Computed values

When Pb_{Sb} (next to 3 S and 3 Te) in GeSb2S2Te2 in R3m (1 in 8) is calculated with PET-OMat-S (machine-learned potential) (remark: doubtful: it includes the strain energy of another functional's geometry), the energy of substitution is -0.68 eV.
We ran DFT (LDA) on Al substituting for Ge (site 2 of 3) in Ge3Si3N8 in Pm (1 in 6) (remark: doubtful: it includes the strain energy of another functional's geometry) and found that its energy of substitution is -0.92 eV.
We ran DFT (LDA) on Pb_{Ag} in hexagonal argentous oxide in P-3m1 (1 in 18) (remark: doubtful: it includes the strain energy of another functional's geometry) and found that its energy of substitution is -1.56 eV.
When Li_{Sn} in SnPb3Te4 in R3m (1 in 4) is calculated with DFT-PBEsol, the energy of substitution is -0.50 eV.
We ran MACE-MPA-0 (machine-learned potential) on Mg_{Si} (site 2 of 3) in ordered Ge0.4Si0.6 in C2/m (1 in 18) and found that its energy of substitution is 1.15 eV.
When Te substituting for P in BaPtP in P213 (1 in 8) is calculated with r2SCAN+rVV10 (remark: doubtful: it includes the strain energy of another functional's geometry), the energy of substitution is 0.42 eV.
We ran MACE-MPA-0 (machine-learned potential) on Zr substituting for Sc (site 2 of 2) in YSc2Al2N5 in R3m (1 in 8) and found that its energy of substitution is -0.09 eV.
When Sn_{Bi} (site 3 of 3) in Bi3AlO6 in R3 (1 in 9) is calculated with PET-OMat-S (machine-learned potential), the energy of substitution is -0.14 eV.